DFT results

At the r²SCAN level, WCo2Rh (Amm2) shows an intraband plasma frequency of 2.57 eV, an rms band velocity at the Fermi level of 2.50 ×10⁵ m/s, a figure of merit ρ_0λ of 21.8 ×10⁻¹⁶ Ω m², a smallest principal plasma frequency of 2.24 eV, a plasma frequency along the direction where it is highest of 3.00 eV and a product of bulk resistivity and mean free path (ρ_0λ) along the optimal axis of 14.9 ×10⁻¹⁶ Ω m². According to r2SCAN shifted to the HSE06 gap, the barium strontium indium oxide BaSr₂In₂O₆ (#139) has a calculated absorption onset relative to the band gap of 0.78 eV, an E_onset (direct absorption, α = 10/μm) of 4.62 eV, a direct optical absorption coefficient α at λ = 589 nm of 0.00 per μm and a photovoltaic efficiency limit of a 0.5 μm film from direct optical transitions of 4.0 %. At the r²SCAN level, Li₂VTeO₆ (#34) shows an energy separation to the next valence band of the same spin of 0.00 eV. At the r²SCAN level, the scandium rhodium sulfide Sc₇Rh₂S₂ (#44) shows an absorption cross section per unit volume of a small sphere in water from 400 to 700 nm of 18 μm²/μm³ and an absorption cross section per unit volume of a small sphere in water from 700 to 1350 nm of 6.1 μm²/μm³.